reaction 10/3 TaSi2(s) + TaCp(CO)4(g) → 2 SiO2(s) + 14/3 SiC(s) + 13/3 TaC(s) + 5/2 H2(g); RPBE//rev-vdW-DF2 (remark: this method missed its lab check, putting depositions too far uphill); electronic reaction energy: -10.78 eV; reaction free energy with each gas at 1 bar (200 °C): -11.06 eV; reaction free energy with each gas at 1 bar (300 °C): -10.99 eV; reaction free energy with each gas at 1 bar (400 °C): -10.93 eV
gas-phase dissociation Ru(allyl)2(CO)2 → Ru(allyl)(CO)2 + allyl; B2GP-PLYP-D3(BJ)//ωB97X-D3(BJ) (remark: not checked against measurements); bond dissociation energy at 0 K: 2.69 eV
gas-phase dissociative electron attachment e⁻ + Si(tBu)Cl2 → Si(tBu)Cl⁻ + Cl; B2GP-PLYP-D3(BJ)//ωB97X-D3(BJ) (remark: not checked against measurements); thermochemical threshold energy at 0 K: 2.48 eV
low-density a-InGaZnO4 (4.75 g/cm³) with interstitial O, averaged over sites; hybrid DFT (HSE06) (remark: a learned potential made the glass; not checked against measurements, and a related check on crystals missed); transition level above valence band (0/-2): 1.48 eV
Si, N_Si-C_Si, charge 0, spin 1/2, about C3v symmetry, nucleus: C with 3 Si at 1.90 Å, part of the defect and with the most spin; r2SCAN on HSE06 geometries (remark: sensitive to the k-mesh); net spin on the atom (in its Voronoi cell): 0.468 electrons
dissociation of rearranged Sn(O)H⁺ into SnH⁺ and O in the gas phase; ωB97M-V//ωB97X-D3(BJ) (remark: not checked against measurements); dissociation energy at 0 K: 6.14 eV
an O vacancy in amorphous In-Ga-Zn oxide (In:Ga:Zn = 1:1:4), 156-atom sample no. 6, Fermi level at the conduction band minimum, against ½O2; DFT (r2SCAN) (remark: a learned potential made the glass; not checked against measurements; corrected for the glass's own relaxation); lowest formation energy plus long-range migration barrier (charge +2): 3.56 eV
substitutional Ga at the Mo site 0.6 Å below the Si-terminated Mo3Si(110) surface; rev-vdW-DF2 (remark: this method missed its lab check on pure metals); substitution energy (Ga taken from gaseous GaH3 minus 3/2 H2, Mo returned to solid Mo): -0.83 eV; segregation energy (from the like site 4.1 Å deep, negative if this site is favored): -0.83 eV
amorphous InGaO_x (In/Ga = 1/5), Ga atom (bonded to 4 O; to 6 O without the defect; 2.07 Å from the defect) at an O vacancy (charge 0; the missing O was bonded to 2 In and 2 Ga; nearest metals In at 2.0 Å, In at 2.0 Å, Ga at 2.1 Å, Ga at 2.5 Å and Ga at 3.1 Å); DFT (r2SCAN) (remark: such values missed their lab check; a learned potential made the glass); quadrupole coupling C_Q of ⁷¹Ga: 29.2 MHz; field-gradient asymmetry η: 0.73
substitutional Y_Hf defect at the (010) 180° domain wall of Pca2_1 Hf0.5Zr0.5O2, tetragonal distortion pattern retained, polar layers in registry, cations ordered in alternating (001) planes, q = -1, defect at fractional coordinates (0, 0, 0) of the nonpolar parent, 53 Å² of wall per defect, wall migration without O atoms leaving their cation tetrahedra; r2SCAN+rVV10 (remark: not checked against measurements; uncorrected for its images' field, which can attract the wall); highest overall climb for the wall to pass the defect (easier direction): 0.314 eV; highest overall climb for the wall to pass the defect (harder direction): 0.425 eV
reaction cyclo[CH(SiCl2)CHCHCHCH]* → cyclo[CH(SiCl)CHCHCHCH]* + Cl* on Si-terminated TiSi(210) (axes b < c < a); rev-vdW-DF2; Si-Cl distance in the transition state (breaking bond): 3.01 Å; magnitude of the transition state's imaginary frequency (rigid slab): 61 cm-1; net Bader charge on the adsorbate in the transition state: -0.93 e; zero-point correction to the forward barrier: -0.01 eV
Ga2O3 with an amorphous structure, Ga atom (bonded to 5 O; 2.19 Å from the defect) at an O vacancy (charge +2; the missing O was bonded to 3 Ga; nearest metals Ga at 1.8 Å, Ga at 2.2 Å, Ga at 2.4 Å, Ga at 2.4 Å and Ga at 3.2 Å); DFT (r2SCAN) (remark: not checked against measurements; a learned potential made the glass; includes a lasting rearrangement of the glass; without the cell's charged background, about 0.2 eV higher per unit of positive charge; with the core hole its sign may differ); initial-state Ga 1s binding-energy shift (relative to its element's mean in the defect-free film): 0.35 eV; initial-state Ga 1s binding-energy shift (relative to the same atom without the defect): 0.33 eV